Calculated properties

Hf4Cr2CN (space group P-3m1) | TPSS | magnetization M: 0.60 μB/atom
Mg2Zn3Se2Te3 (space group R3m) | PBE | hole eff. mass (directional harmonic avg.): 0.278 m0 | G_VRH: 19.06 GPa | Hill Young's modulus EH: 49.80 GPa | C11: 72.29 GPa | C12: 29.62 GPa